1. trigonal In2AlN3 in P-3m1, (0001) biaxial strain, ε = +0.8%: PET-MAD-S 1.6 (machine-learned potential) strain energy E_s 2.149 meV per atom, average in-plane stress (tensile positive) 3.810 GPa
2. monoclinic LaY2Tl3Se6 in C2/m: r2SCAN+rVV10+SOC (remark: doubtful: it includes the strain energy of another functional's geometry) ΔE_mix vs. R-3m LaTlSe2 and R-3m YTlSe2 4.571 meV per atom
3. orthorhombic Cr4Pd in Fmmm, same cell size and shape as V4Pd: r2SCAN near-Fermi-level density of states (DOS, window half-width ≈ 0.2 eV) 1.078 states/eV per atom
4. KAgH2F4 in I422: mBEEF formation energy from the elements -1.91 eV per atom
5. YScInN3 in P3m1, -3% biaxial strain in the (0001) plane: r2SCAN theoretical lowest direct bandgap 2.133 eV
6. tetragonal MgHf2Au3 in P4/mmm: HSE06 near-Fermi-level density of states (DOS, window half-width ≈ 0.2 eV) 0.632 states/eV per atom
7. trigonal InGa2AlSb4 in P3m1: PET-MAD-S 1.6 (machine-learned potential) C44 21.13 GPa, ν_VRH 0.266, empirically estimated Vickers hardness 3.960 GPa, v_L (polycrystal) 3.968 km s⁻¹, polycrystalline transverse sound velocity 2.241 km s⁻¹, Debye temperature from elastic wave velocities 237.4 K
8. Tl2SeBr6 in I4/m: PET-OMat-S (machine-learned potential) V/N 33.8 Å3/atom
9. monoclinic ScSb3Se4Te2 in Pm: HSE06+D3(BJ) formation energy from the elements -0.58 eV per atom
10. tetragonal SrCr2C2 in I4/mmm, (001) biaxial strain, ε = +0.5%: PET-OMat-S (machine-learned potential) V/N 14.3 Å3/atom
11. cubic magnesium peroxide, (001) biaxial strain, ε_∥ = -3%, ε_⊥ = 0: r2SCAN mean NN distance 1.662 angstrom, shortest Mg–neighbor distance in the first coordination shell 2.016 angstrom, distance from Mg to its farthest first-shell neighbor 2.054 angstrom
12. monoclinic TlCu3O2 in P2, at 5 gigapascals: PBEsol minimum optical phonon frequency ω_min at the Γ point (imaginary modes negative) 17.34 cm-1
13. CsKSe in R-3m: rMS-RPBEl average electron effective mass 0.37 m₀
14. tetragonal InGa3As4 in P-4m2: r2SCAN formation energy from the elements -0.42 eV per atom
15. rhombohedral Cd2Zn3S2Te3 in R3m, (0001) biaxial strain, ε = +1.6%: Stillinger-Weber (force field) V/N 27.3 Å3/atom
16. cubic SnSi7C8 in F-43m: LDA theoretical E_gap 1.40 eV